Calculated properties

With DFT (r2SCAN), we obtain for KCO3 [R-3c] a DOS within ~0.2 eV of EF of 1.086 states/eV per atom. Calculations on tetragonal MgNi₂Nb [P4/mmm, tetragonal] with SCAN yield a DOS within ~0.2 eV of EF of 0.575 states/eV per atom and a ⟨vF⟩ of 3.889 10⁵ m/s. With DFT (PBEsol), we obtain for orthorhombic IrRu₇ [Fmm2, orthorhombic] a DOS within ~0.2 eV of EF of 0.766 states/eV per atom, a VRH shear modulus G of 218.3 GPa, a polycrystalline Young's modulus (Hill) of 543.5 GPa, a Poisson's ratio (Hill) of 0.245, a longitudinal sound speed in the polycrystalline material of 6.809 km s⁻¹ and an aggregate shear-wave velocity VS of 3.958 km s⁻¹. Calculations on tetragonal ZrMg₃ [P4/mmm, tetragonal] with DFT-LDA yield a DOS within ~0.2 eV of EF of 0.611 states/eV per atom and a ⟨vF⟩ of 4.883 10⁵ m/s. With DFT-LDA, we obtain for PtPb2 [Fm-3m] (on the lattice of PtIn2) a DOS within ~0.2 eV of EF of 0.416 states/eV per atom and a ⟨vF⟩ of 9.194 10⁵ m/s. With DFT (PBEsol), we obtain for IrCu3 [Pmmm] a DOS within ~0.2 eV of EF of 0.722 states/eV per atom, a ⟨vF⟩ of 4.384 10⁵ m/s, a VRH shear modulus G of 63.46 GPa, a polycrystalline Young's modulus (Hill) of 172.8 GPa, an isotropically averaged Drude plasma energy of 6.318 eV and a ρ0λ averaged over transport directions of 6.922 10⁻¹⁶ Ω m². Calculations on tetragonal Fe₅W₃ [P4/mmm, tetragonal] with WC yield a DOS within ~0.2 eV of EF of 0.782 states/eV per atom, a spin polarisation near the Fermi level of 7.02 % and a largest on-site spin moment of 2.023 Bohr magnetons. With DFT (PBEsol), we obtain for cubic Sn₂Co [Fm-3m, cubic] (under biaxial strain of -0.5% in the (001) plane) a DOS within ~0.2 eV of EF of 0.567 states/eV per atom, a ⟨vF⟩ of 5.719 10⁵ m/s, a strain energy of 0.608 meV atom⁻¹ and a mean in-plane normal stress in the tension-positive convention of -0.993 GPa.